1. Rb2PtBrCl2I [Amm2]: MN15-L calculated minimum direct energy gap 1.554 eV